formula  system  method  remark  result
Ta(NH₃)I(ads) → Ta(NH₂)I(ads) + H(ads) on ε-TaN(101̄1) (N termination)  -  harmonic transition-state theory on r2SCAN+rVV10//rev-vdW-DF2  the same calculation in rev-vdW-DF2 missed its lab check on barriers; the barrier may be too low, as DFT didn't follow the whole path  log10(k1/s⁻¹), forward step, T = 200 °C 7.5; log10(k1/s⁻¹), forward step, T = 300 °C 8.4; log10(k1/s⁻¹), forward step, T = 400 °C 9.0; log₁₀(k_−1/s⁻¹), reverse step, per site with θ = 1 for each reacting adsorbate, T = 300 °C -5.0
reaction Al(C2H5)2(hfac)* → Al(C2H5)2* + hfac* on Al-terminated θ-CuAl2(001)  hfac: hexafluoroacetylacetonate  harmonic transition-state theory on optB88-vdW//rev-vdW-DF2  the same calculation in rev-vdW-DF2 missed its lab check on barriers; the barrier may be too low, as DFT didn't follow the whole path; DFT didn't follow the whole path  log10(k1/s⁻¹), forward step, T = 200 °C 0.9; log10(k1/s⁻¹), forward step, T = 300 °C 3.2; log10(k1/s⁻¹), forward step, T = 400 °C 4.8; log10 of the fraction of gas-phase collisions with the surface that lead to reaction at 300 °C 0.0